When hexagonal ditantalum nitride [P3̄1m, trigonal] (-2.4% uniaxial strain along [1-100]) is calculated with DFT (r2SCAN), the unit cell dimension a is 5.203 angstrom, the length of lattice vector c is 4.976 angstrom, the ρ_calc is 15.81 g/cc, the average nearest-neighbor distance is 2.134 angstrom, the shortest center-to-vertex distance in the Ta coordination polyhedron is 2.125 angstrom and the first-shell Ta bond distance (max.) is 2.170 angstrom. In the lab, unstrained Ta2N (hexagonal) shows a density of 15.86 g/cm³. In the lab, unstrained Ta2N (trigonal, P-31m) shows a = 5.255, c = 4.919 Å.
When MoCrP₂ [P3̄m1, trigonal] is calculated with hybrid DFT (HSE06) (remark: doubtful: it includes the strain energy of another functional's geometry), the E − E(P6̄m2 order, 12% unlike pairs) is -3.238 meV atom⁻¹.
We ran BEEF-vdW on Sr₂AsCl [R3̄m, rhombohedral] and found that its calculated band gap E_g is 1.4 eV.
We ran DFT (LDA) on C₆H₁₁NO₅ [P1, triclinic] and found that its calculated band gap E_g is 4.5 eV.
We ran DFT-PBEsol on PbGa₂CdAs₄ [I4̄2m, tetragonal] and found that its V/N is 26 Å³ per atom.
When Al₅PAs₃Sb [C222, orthorhombic] (C2 order with 40% unlike pairs) is calculated with DFT (r2SCAN) (remark: doubtful: a label or description may not fit the structure that was computed), the E − E(Imm2 order, 20% unlike pairs) is 2.066 meV atom⁻¹.
When FeCoYGe₂ [I4̄m2, tetragonal] is calculated with OFR2, the electronic density of states near the Fermi level (within about 0.2 eV) is 0.515 states/eV per atom.
When CuCo₇ [Fm3̄m, cubic] (on the lattice of Pd7Cu) is calculated with BEEF-vdW, the bulk modulus B is 16 GPa.
When Ge₅Si₈C [R3m, rhombohedral] (-1% biaxial strain in the (0001) plane) is calculated with DFT-PBEsol, the V/N is 19 Å³ per atom.
When LiRbTeBr₄Cl₂ [C2, monoclinic] (on the lattice of CsLiTeBr4Cl2) is calculated with hybrid DFT (HSE06), the calculated band gap E_g is 3.5 eV.
When Ge₄Sn₂S₃Te₃ [P3m1, trigonal] is calculated with PET-OMAD-S (machine-learned potential), the V/N is 24 Å³ per atom.
When FeCo3Ge [Cmcm] (at 4 GPa) is calculated with DFT (r2SCAN), the V/N is 11 Å³ per atom.